First-principles data

sodium strontium aluminum phosphide (NaSr2AlP3) (space group C2/m, monoclinic) | the Bethe-Salpeter equation for an X-ray absorption spectrum (on r2SCAN's bands) (remark: at one of P's 5 sites) | BSE-calculated cross-section σ at the first peak of the phosphorus K-edge NEXAFS spectrum 0.25 Mb
ZnGeAsP (space group I212121) | the Bethe-Salpeter equation for an X-ray absorption spectrum (on r2SCAN's bands) | BSE-calculated cross-section σ at the first peak of the phosphorus K-edge NEXAFS spectrum 0.29 Mb
rubidium sodium phosphide (RbNa2P) (space group Pmmn, orthorhombic) | the Bethe-Salpeter equation for an X-ray absorption spectrum (on r2SCAN's bands) | BSE-calculated cross-section σ at the first peak of the phosphorus K-edge NEXAFS spectrum 0.24 Mb
chalcopyrite BeSiP2 | the Bethe-Salpeter equation for an X-ray absorption spectrum (on r2SCAN's bands) | BSE-calculated cross-section σ at the first peak of the phosphorus K-edge NEXAFS spectrum 0.25 Mb
chalcopyrite cadmium tin phosphide | the Bethe-Salpeter equation for an X-ray absorption spectrum (on r2SCAN's bands) | BSE-calculated cross-section σ at the first peak of the phosphorus K-edge NEXAFS spectrum 0.24 Mb
Mg2GaPN4 (space group Pmn2_1, orthorhombic) | the Bethe-Salpeter equation for an X-ray absorption spectrum (on r2SCAN's bands) | BSE-calculated cross-section σ at the first peak of the phosphorus K-edge NEXAFS spectrum 0.51 Mb
Li3Bi5(PO4)6 (space group P1), element: P, site: P3 | the Bethe-Salpeter equation for an X-ray absorption spectrum (on r2SCAN's bands) (remark: at one of P's 6 sites) | BSE-calculated cross-section σ at the first peak of the phosphorus K-edge NEXAFS spectrum 0.79 Mb
P2O5 (space group Fdd2) | the Bethe-Salpeter equation for an X-ray absorption spectrum (on r2SCAN's bands) | BSE-calculated cross-section σ at the first peak of the phosphorus K-edge NEXAFS spectrum 1.27 Mb
KGaPH (space group P3m1) | the Bethe-Salpeter equation for an X-ray absorption spectrum (on r2SCAN's bands) | BSE-calculated cross-section σ at the first peak of the phosphorus K-edge NEXAFS spectrum 0.32 Mb
ordered BeSnAs1.5P0.5 (space group C2, monoclinic) | the Bethe-Salpeter equation for an X-ray absorption spectrum (on r2SCAN's bands) | BSE-calculated cross-section σ at the first peak of the phosphorus K-edge NEXAFS spectrum 0.33 Mb